- amorphous Ni72Al18O10, melt-quenched, begun with parallel moments: DFT-PBEsol (remark: its elements have begun to separate, so it may depend on the cell's size; a learned potential made the glass) average size of the atomic magnetic moments 0.22 μ_B, maximum on-site moment magnitude 0.62 μ_B
- ruthenium monoaluminide (space group Pm$\bar{3}$m), randomly distributed Al vacancies, defect site fraction 11.8/100 overall, 24% on Al sites, spin-polarized with FM initial guess: r2SCAN on PBEsol geometries (remark: this functional tends to overestimate metals' moments; relaxed without spin) average magnitude of the atomic magnetic moments 0.06 μ_B, highest absolute value of the atom-resolved magnetic moments m$_i$ 0.82 μ_B